{"compound": "bare Ru(0001)", "system": "Si atom (bonded to 2 H and 2 N) of intact adsorbed SiH2(NEt2)2, coverage 0.63 per nm²", "method": "r²SCAN ΔSCF on r²SCAN+rVV10 geometries", "remark": "not checked against measurements; at best metastable, as a reacted form is lower", "initial-state part of the Si 2p3/2 shift (relative to Si bonded to 2 H and 2 N in gaseous SiH2(NEt2)2, after adding the adsorbate-free surface's work function) [eV]": 1.68}